DFT results

1. reaction cyclo[CH(Si)CHCHCHCH]* → (Cp)* + Si* on Mo/Si-terminated tetragonal MoSi2(110): optB88-vdW//rev-vdW-DF2 (remark: the same calculation in rev-vdW-DF2 missed its lab check) activation barrier relative to the adsorbed reactant 0.32 eV